Calculated properties

When the reaction CCl4(g) → CCl3* + Cl* (dissociative adsorption) at the two atoms of one dimer (bare As and bare As) on clean GaAs(001)-c(4×4)β (the dimer is the middle one of its block, 1.28 nm² cell) is calculated with r2SCAN+rVV10 (remark: not checked against measurements), the adsorption energy before reaction (negative if bound) is -0.42 eV and the reaction energy (from the separated reactants to the product) is -0.15 eV.
We ran ωB97M-V//r2SCAN+rVV10 on the ligand transfer F* + B(CH3)3 → CH3* + BF(CH3)2, which hands CH3 to a top Ga atom (originally bonded to 3 F and 2 O) on fluorinated β-Ga2O3(010), with 11.6 F per nm² (1.37 nm² cell) (remark: not checked against measurements; the surface is metastable, as it has a lower form) and found that its adsorption energy before reaction (negative if bound) is -0.56 eV, its reaction energy (from the separated reactants to the separated products) is -0.55 eV, its reaction energy (from the separated reactants to the adsorbed products, before desorption) is -1.71 eV and its desorption energy of the gaseous product is 1.16 eV.
When the reaction Sn-O-H* + AlMe3 → Sn-O-AlMe2* + CH4 (next cycle's ligand exchange; following O-H* + SnCl4 → O-SnCl3* + HCl and then O-SnCl3* + H2O → O-SnCl2(OH)* + HCl and then O-SnCl2(OH)* + H2O → O-SnCl(OH)2* + HCl and then O-SnCl(OH)2* + H2O → O-Sn(OH)3* + HCl; the grafted Sn is bonded to one O and one OH of the surface) on α-cristobalite SiO2(101) with 4.9 single silanols per nm² (1.63 nm² cell) is calculated with RPBE//r2SCAN+rVV10 (remark: not checked against measurements; the starting surface has a lower form), the adsorption energy before reaction (negative if bound) is -0.25 eV, the reaction energy (from the separated reactants to the separated products) is -1.88 eV, the reaction energy (from the separated reactants to the separated products, at the best site found) is -1.98 eV, the reaction energy (from the separated reactants to the adsorbed products, before desorption) is -1.68 eV and the desorption energy of the gaseous product is -0.20 eV.
We ran rev-vdW-DF2//r2SCAN+rVV10 on the etch step (*N)2(*NH)ZrF + HF(g) → (*N)2ZrF2···*NH2 (HF adding across the Zr-N back bond (to *NH); Zr in place of the reacting Si atom; the site also has a dative bond to *NH) on β-Si₃N₄(0001) (NH₂: 6.0 nm⁻², NH: 6.0 nm⁻²) (1.50 nm² cell) (remark: not checked against measurements) and found that its adsorption energy before reaction (negative if bound) is -0.74 eV and its reaction energy (from the separated reactants to the product) is -1.57 eV.